DFT-r2SCAN run on Cu₄Ga₂ScTi in P4/mmm, no. 123 finished: incompressibility = 134 GPa
r2SCAN+rVV10 run on O₈PdRe₂ in P3̄, no. 147 finished: incompressibility = 20 GPa
r2SCAN+U run on double perovskite Ba₂MoNiO₆ in Fm3̄m, no. 225 finished: incompressibility = 144 GPa
DFT-r2SCAN run on O₆PdY₃ in R3̄, no. 148 finished: incompressibility = 148 GPa